[LDA] wurtzite Zn0.67Mg0.33O doped with Li on 8.33% of cation sites and charge-compensated by vacancies on 4.17% of the O sites, stress-free, one quasi-random Zn28Mg16Li4O46 cell (remark: not checked against measurements): static relative permittivity εr normal to c at constant strain = 7.34, κ33 (static, fixed strain) = 8.31
[r²SCAN] PtAl [P213], free-standing 0.55 nm diameter [100] nanowire, 8 atoms per repeat, as Al4Pt4 (remark: not checked against measurements; partly reconstructed from the ideal cut): energy per atom relative to the bulk crystal at 0 K = 1.138 eV/atom, effective surface energy γ_eff at 0 K (excess energy per nominal area) = 1.73 J/m^2
[r²SCAN+rVV10 on rescaled rev-vdW-DF2 geometries] Zn_Al defect in the topmost plane of the Al-terminated (110) surface of Al3Ti (remark: the same calculation in rev-vdW-DF2 missed its lab check on pure metals): Zn-for-Al substitution energy vs. solid zinc and aluminum = 0.35 eV, ΔE_seg (this site minus the equivalent site at 5.4 Å depth) = -0.18 eV
[r²SCAN+rVV10] a-Al2O3 slab with 7.2 surface OH per nm², reaction [C6H6N]* + MoOF4 → F* + [C6H6N]MoOF3 at a full inhibitor layer of aniline (bound by aniline + OH* → C6H6N* + H2O; 4.5 per nm²), less one molecule per cell,, 1.11 nm² cell (remark: not checked against measurements; from a constrained structure, not a true saddle; one patch of a glass that a learned potential made; the slab has a lower form): ETS relative to the separated reactants = -0.20 eV, energy barrier with respect to the adsorbed state = 1.01 eV